Computed values

We ran r2SCAN meta-GGA on WAs₂ (C2/m) and found that its reflectance at 589 nm is 45.47 %, its refractive index at 589 nm is 4.211, its extinction coefficient at 589 nm is 1.932, its refractive index at 193 nm is 1.951 and its extinction coefficient at 193 nm is 3.049.
We ran r2SCAN meta-GGA on rutile-type RuO₂ (strained +4.5% in shear between [100] and [001]) and found that its reflectance at 589 nm is 58.93 %, its refractive index at 589 nm is 0.524, its extinction coefficient at 589 nm is 1.667, its refractive index at 193 nm is 2.012 and its extinction coefficient at 193 nm is 1.049.
We ran r2SCAN meta-GGA on Ti₃Ta₂ZrGe₂Si (Amm2) and found that its reflectance at 589 nm is 60.41 %, its refractive index at 589 nm is 3.224, its refractive index at 193 nm is 2.192 and its extinction coefficient at 193 nm is 2.055.
When Mg4Pt2GaPb (P-6m2) is calculated with LAK, the reflectance at 589 nm is 54.04 %, the refractive index at 589 nm is 3.375, the extinction coefficient at 589 nm is 3.199, the refractive index at 193 nm is 1.373 and the extinction coefficient at 193 nm is 1.837.
When Tl₃SO₃F₃ (R3) is calculated with HSE06 hybrid DFT, the reflectance at 589 nm is 6.523 %, the refractive index at 589 nm is 1.686, the extinction coefficient at 589 nm is 0.000, the refractive index at 193 nm is 1.451 and the extinction coefficient at 193 nm is 0.696.
When Pt2S2SeTe (P21/m) is calculated with BEEF-vdW, the reflectance at 589 nm is 54.28 %, the refractive index at 589 nm is 3.844, the extinction coefficient at 589 nm is 3.189, the refractive index at 193 nm is 1.841 and the extinction coefficient at 193 nm is 1.661.
When Au₆PdMg (I4/mmm) is calculated with v2-sregTM, the reflectance at 589 nm is 60.16 %, the refractive index at 589 nm is 1.711, the extinction coefficient at 589 nm is 3.135, the refractive index at 193 nm is 1.413 and the extinction coefficient at 193 nm is 1.486.
We ran r2SCAN meta-GGA on Co₄N (Pm3̄m) (at p = 12 GPa) and found that its reflectance at 589 nm is 55.64 %, its refractive index at 589 nm is 2.495, its extinction coefficient at 589 nm is 3.207, its refractive index at 193 nm is 1.464 and its extinction coefficient at 193 nm is 1.897.
We ran DFT-LDA on rhombohedral graphite (C) (R-3m) (+2% uniaxial strain along [0001]) and found that its reflectance at 589 nm is 27.87 %, its refractive index at 589 nm is 2.577, its extinction coefficient at 589 nm is 1.224, its refractive index at 193 nm is 0.924 and its extinction coefficient at 193 nm is 0.450. Measurements on unstrained C (phase not stated) find a refractive index of 2.42 (at 589 nm, 4-coordinate polymorph).
When MnB4 (Pnnm) (+2.25% uniaxial strain along [100]) is calculated with DFT (PBEsol), the reflectance at 589 nm is 41.98 %, the refractive index at 589 nm is 4.301, the refractive index at 193 nm is 2.165 and the extinction coefficient at 193 nm is 1.822.
When L10 IrNb (uniaxially strained by +1% along [001]) is calculated with MN12-L, the reflectance at 589 nm is 54.37 %, the refractive index at 589 nm is 4.411, the extinction coefficient at 589 nm is 3.064, the refractive index at 193 nm is 1.288 and the extinction coefficient at 193 nm is 2.814.
We ran r2SCAN+D3(BJ) on VSn2TaTe7Se (Pm) and found that its reflectance at 589 nm is 40.62 %, its refractive index at 589 nm is 2.842, its extinction coefficient at 589 nm is 2.094, its refractive index at 193 nm is 1.299 and its extinction coefficient at 193 nm is 2.098.
When V₃W₅ (Cmmm) is calculated with DFT (PBEsol) (remark: doubtful: two programs disagree under PBEsol), the reflectance at 589 nm is 54.44 %, the refractive index at 589 nm is 3.214, the extinction coefficient at 589 nm is 3.234 and the extinction coefficient at 193 nm is 2.939.
We ran DFT (PBEsol) on CuAg₃Br₈ (R3̄m) (at p = 4 GPa) and found that its reflectance at 589 nm is 28.70 %, its refractive index at 589 nm is 1.323, its extinction coefficient at 589 nm is 1.423, its refractive index at 193 nm is 2.441 and its extinction coefficient at 193 nm is 1.126.
When Cr7Sn (Pm-3) is calculated with r2SCAN meta-GGA, the reflectance at 589 nm is 64.67 %, the refractive index at 589 nm is 3.364, the refractive index at 193 nm is 1.078 and the extinction coefficient at 193 nm is 2.391.
When Co₂Sr₂O₅ (P4/mmm) is calculated with DFT (PBEsol) (remark: doubtful), the reflectance at 589 nm is 59.89 %, the refractive index at 589 nm is 1.359, the extinction coefficient at 589 nm is 2.826, the refractive index at 193 nm is 1.677 and the extinction coefficient at 193 nm is 0.654.
When GaCaNO (Pca2₁) is calculated with r2SCAN meta-GGA (remark: doubtful), the reflectance at 589 nm is 13.45 % and the extinction coefficient at 589 nm is 0.000.
When Ag₂Pd₅Zr (I4/mmm) is calculated with MGGAC, the reflectance at 589 nm is 59.30 %, the refractive index at 589 nm is 4.009, the extinction coefficient at 589 nm is 3.782, the refractive index at 193 nm is 0.966 and the extinction coefficient at 193 nm is 1.830.
When Hf2FeIn (P4/mmm) is calculated with DFT (PBEsol), the reflectance at 589 nm is 56.18 %, the refractive index at 589 nm is 3.949, the extinction coefficient at 589 nm is 3.400 and the refractive index at 193 nm is 1.145.
We ran r2SCAN meta-GGA on Mo₄W₅Ta (P4/mmm) (+3% equibiaxial strain in (001), other strain components zero) and found that its reflectance at 589 nm is 56.93 %, its refractive index at 589 nm is 3.725, its extinction coefficient at 589 nm is 3.503, its refractive index at 193 nm is 0.997 and its extinction coefficient at 193 nm is 3.098.
When Cu₃Pt (Pmm2) is calculated with revTPSS, the reflectance at 589 nm is 62.84 %, the refractive index at 589 nm is 2.468, the extinction coefficient at 589 nm is 3.813, the refractive index at 193 nm is 1.335 and the extinction coefficient at 193 nm is 1.639.
We ran DFT (PBEsol) on Ag2ZnSnSTe3 (Cm) and found that its reflectance at 589 nm is 29.23 %, its refractive index at 589 nm is 3.151, its extinction coefficient at 589 nm is 0.759, its refractive index at 193 nm is 1.451 and its extinction coefficient at 193 nm is 2.080.
We ran DFT (PBEsol) on VCa₂O₄ (I4̄2d) (ferromagnetic) and found that its reflectance at 589 nm is 12.06 %, its refractive index at 589 nm is 2.060, its extinction coefficient at 589 nm is 0.083, its refractive index at 193 nm is 2.031 and its extinction coefficient at 193 nm is 1.059.
When In₆NSb₅ (Pmmm) is calculated with r2SCAN meta-GGA, the reflectance at 589 nm is 74.32 %, the refractive index at 589 nm is 2.510, the refractive index at 193 nm is 0.403 and the extinction coefficient at 193 nm is 2.016.